DFT results

* Zr2Sn (P63/mmc): GGA-PBEsol formation energy per atom -0.55 eV atom⁻¹
* AlLaSrO<sub>4</sub> (C2/m): r²SCAN bulk modulus B 158 GPa